DFT results

| compound | symmetry | functional | result |
|---|---|---|---|
| RbKZrF6 | P312 | DFT (PBEsol) | cell volume per atom 21.0 A^3/atom |
| Sn5C | P-6m2 | DFT (PBEsol) | lowest zone-centre optic mode frequency (negative when imaginary) 14.51 cm^-1 |
| CaCu$_2$GeS$_4$ | I222 | DFT (r2SCAN) | E$_f$ -0.89 eV atom⁻¹ |
| sodalite-type Mg$_4$N$_{12}$P$_6$S | - | hybrid DFT (HSE06) | calculated E$_g$ 6.36 eV |